We ran LAK on white tin (Sn) and found that its near-Fermi-level density of states (DOS, window half-width ≈ 0.4 eV) is 0.445 states/eV per atom.
We ran LDA on the (001) surface of orthorhombic WMo2 (space group Fmmm) (thickness t = 20.0 Å) and found that its near-Fermi-level density of states (DOS, window half-width ≈ 0.2 eV) is 0.693 states/eV per atom.
We ran PBEsol on a gallium atom occupying a silicon lattice site in tetragonal Co2ZrSi2 (space group I4/mmm) (1 of 10 replaced) and found that its substitution energy is 1.29 eV.
We ran optB88-vdW on the (010) surface of orthorhombic PdAuSn8 (space group C222) (thickness t = 11.5 Å) and found that its near-Fermi-level density of states (DOS, window half-width ≈ 0.2 eV) is 0.438 states/eV per atom.
We ran PBEsol on a tantalum atom occupying a tin lattice site in monoclinic SnGeSi2O8 (space group Pm) (1 of 4 replaced) (remark: doubtful) and found that its substitution energy is -2.45 eV.
When MoReS4 (space group Pm) is calculated with PBE+D3(BJ), the formation energy is -0.71 eV/atom.
When tetragonal MgPbTi2O6 (space group I4mm) is calculated with LDA, the volume is 12.2 A^3/atom.
When CuPt-ordered GaAlAs2 is calculated with PET-OMat-S (machine-learned potential), the volume is 23.7 A^3/atom.
When the (110) surface of tetragonal SnSiGe2 (space group I-42d) (8.4 Å layer with hydrogen surface passivation) is calculated with r2SCAN, the surface energy γ relative to the bulk crystal and gas-phase H2 is 0.340 J m-2.
We ran SevenNet-l3i5 (machine-learned potential) on monoclinic ScNbO4 (space group Pc) and found that its formation energy is -2.97 eV/atom.
When the (010) surface of orthorhombic Ta2O5 (space group Pmmn) (thickness t = 13.1 Å) is calculated with optB86b-vdW, the IP is 5.78 eV.
We ran PBE on a neutral Si vacancy (site 1 of 2) in LaSi2NbO8 (space group I-4m2) (36-atom cell, from the pure elements) (remark: doubtful: it includes the strain energy of another functional's geometry) and found that its defect formation energy is 10.16 eV.